Calculated properties

| crystal | space group | case | method | remark | result |
|---|---|---|---|---|---|
| beta-Si₃N₄ | - | aluminum atom occupying a silicon lattice site, net charge -1 e | HSE06 | its small supercell probably lowers the symmetry | on-site force constant of Al along the softest direction 23.7 eV/Å²; Al self-force constant in the principal direction of intermediate stiffness 26.3 eV/Å²; on-site spring constant k_max of aluminum in the direction of greatest stiffness 29.1 eV/Å² |
| a-SiO₂ with an OH site density of 4.1 sites/nm² | - | inhibitor layer of hexafluoroacetylacetone (enol) (bound by Hhfac + OH* → C5HO2F6* + H2O), in-plane cell area 1.45 nm², areal density of 0.7 molecules/nm² | r²SCAN+rVV10 | one patch of a glass that a learned potential made; the slab has a lower form; this layer may not form | projected vdW area of the molecules per unit surface area, overlaps counted once 0.30; largest opening diameter 7.9 Å; average adsorbate height above the surface (to the top atom of each molecule) 2.3 Å |
| gaseous TeF3 | - | name: tellurium trifluoride | binary-encounter-Bethe (BEB) theory on Hartree-Fock orbitals with an ωB97M-V threshold | not checked against measurements | total cross section for ionization by electron impact at 100 eV 6.37 Å²; total cross section for ionization by electron impact at 200 eV 5.70 Å²; total cross section for ionization by electron impact at 500 eV 3.70 Å²; total cross section for ionization by electron impact at 1000 eV 2.34 Å² |
| pristine Ru(0001) | - | reaction RuO4 → RuO4* (between the inhibitors) at a full inhibitor layer of hexafluoroacetylacetone (enol) (bound by Hhfac → C5HO2F6* + ½ H2; 2.5 per nm²), 1.57 nm² periodic slab, gas held at 10 Pa | transition-state theory on optB88-vdW//r²SCAN+rVV10 | not checked against measurements; from a constrained structure, not a true saddle; the top may be a constrained point on the way into the layer; with estimated vibrations | log10 of net reaction events per site per second at 150 °C, disregarding competing reactions -2.7; log10 of net reaction events per site per second at 250 °C, disregarding competing reactions -2.1; log10 of net reaction events per site per second at 350 °C, disregarding competing reactions -1.6 |
| dissociation of an isolated AlClI molecule into AlI and Cl⁻ upon capture of a free electron | - | - | ωB97M-V//ωB97X-D3(BJ) | not checked against measurements | thermodynamic threshold (T = 0 K) -0.64 eV |
| O-site N in amorphous Ga-Zn mixed oxide ([Ga]:[Zn] = 1:1) | - | O site, originally CN = 3 with r(O–Ga) = 1.83, 1.84 Å and r(O–Zn) = 1.98 Å, EC − EF = 0, w.r.t. ½N₂ and ½O₂ | HISS | a learned potential made the glass; not checked against measurements, and a related check on crystals missed; one site in one model | formation energy in charge state +1 7.96 eV; formation energy in charge state -1 2.94 eV |
| rutile-phase TiO₂ containing 2 Bi in place of Ti and 1 vacant O site per 8 formula units | - | lowest-energy configuration found, relaxed to zero stress, space group Cm | r²SCAN+rVV10 | not checked against measurements | avg. bond distance for Ti 1.912 Å; d_min of Ti bonds 1.752 Å; Ti effective coordination number 4.9; max. Ti displacement from ideal site 0.45 Å; avg. bond distance for Bi 2.264 Å; d_min of Bi bonds 2.172 Å |
| YAl₃N₄ | Cm, monoclinic | tantalum atom occupying an yttrium lattice site, chemically ordered alloy | HSE06 | spin-orbit coupling matters here, and is left out; less sure for a partly filled d or f shell; the host's gap may be too narrow | trap level Et − Ev (+1/+2) 2.90 eV; trap depth Ec − Et (+1/+2) 0.84 eV; trap level Et − Ev (0/+1) 3.15 eV; trap depth Ec − Et (0/+1) 0.59 eV |
| clean (110) surface of InP | - | reaction H2O(g) → OH* + H* (dissociative adsorption; OH goes to the In atom and H to the P atom) at two top atoms that surface each other across a trough (bare In and bare P), 1.47 nm² supercell | transition-state theory on r²SCAN+rVV10 | this method missed its lab check on barriers | log10 of the barrier-crossing rate in s⁻¹ per vacant site from the gas phase at 400 °C and 1 Torr 3.8; log10 of the barrier-crossing rate in s⁻¹ per vacant site from the gas phase at 550 °C and 1 Torr 3.6; log10 of the barrier-crossing rate in s⁻¹ per vacant site from the gas phase at 700 °C and 1 Torr 3.5; base-10 log of the elementary-step rate constant, in s⁻¹, from the adsorbed initial state at 400 °C 7.3; base-10 log of the elementary-step rate constant, in s⁻¹, from the adsorbed initial state at 550 °C 8.3; base-10 log of the elementary-step rate constant, in s⁻¹, from the adsorbed initial state at 700 °C 9.1 |
| gas-phase reaction MoH2Cp2 + Si(OH)2(OSiH3)2 → MoH(OSi(OH)(OSiH3)2)Cp2 + H2 | - | second reactant: a molecular model of a geminal silanol; surface modeled: silica | r²SCAN-D4//ωB97X-D3(BJ) | not checked against measurements | enthalpy change from reactants to products at 298 K -19.6 kJ mol⁻¹ |
| CsCl-type NiAl(110) / about 10 Å of melt-quenched W2N / CsCl-type NiAl(110) junction | - | 3-sample average of small cells, stacking order bottom to top, parallel close-packed rows | r²SCAN + Landauer transport | this method missed its lab check on sharp joins of pure metals; a learned potential made the glass; the film has reacted with the leads | area-normalized resistance 2.97 fΩ m² |
| β-Ga₂O₃ | C2/m, monoclinic | gallium self-interstitial, N↑ − N↓ equivalent to 0 μB at q = +3 and 1 μB at q = +2 | r2SCAN | one charge is never the lowest (negative U); this method missed its lab check | trap level Et − Ev (+2/+3) 2.67 eV; trap depth Ec − Et (+2/+3) 0.36 eV |